With HISS, we obtain for C16 FeZr$_2$ a calculated band gap of 0.00 eV. Measurements on FeZr2 (I4/mcm) find a band gap of 0 eV (C16, a metal, no gap).
With PBEsol, we obtain for CuAlSnS4 in I-4 a lowest optical phonon at the zone centre (negative if imaginary) of 83.81 cm⁻¹.